Computed values

According to HSE06, α-GaAgO2 in R-3m, No. 166 has a computed band gap E_g of 2.0 eV. When it is measured, the band gap is 2.38 eV (α, delafossite). At the PBEsol level, the (101) surface of TaV5W4 in P4/mmm (9.0 Å film) shows a computed band gap E_g of 0.0 eV. According to HSE06, the (110) ZnCuScMg surface in F-43m, No. 216 (9.0 Å film) has a computed band gap E_g of 0.0 eV. At the HSE06 level, IrMn3Si in P213, No. 198 shows a computed band gap E_g of 0.0 eV. According to PBEsol+D3(BJ), the (100) BaSiTe3 surface in P-1, No. 2 (11.3 Å film) has a computed band gap E_g of 1.2 eV. At the r2SCAN level, the (010) Al2Sr3Ge2 surface in Immm, No. 71 (9.6 Å film) shows a computed band gap E_g of 0.0 eV. According to HISS, a (110) film of Zr3NbPd2 (about 10 Å thick ({110} on the underlying cubic axes), with Ni for the outermost Pd) has a computed band gap E_g of 0.0 eV. At the HSE06 level, Bi3Zn4Sr4AsF4 in I4mm, No. 107 shows a computed band gap E_g of 0.7 eV. At the mBEEF level, ordered Rb0.5K2.5As in P3m1, No. 156 shows a computed band gap E_g of 0.7 eV. According to MGGAC, ZrIr2 in I41/amd has a computed band gap E_g of 0.0 eV. Experimentally, ZrIr2 (Laves, Fd-3m) has a band gap of 0 eV (a metal, no gap). According to WC, the (010) AgGeSiP3 surface in Cm, No. 8 (3.8 Å film) has a computed band gap E_g of 0.9 eV. At the r2SCAN level, monoclinic AlNbO4 in C2/m shows a computed band gap E_g of 4.0 eV.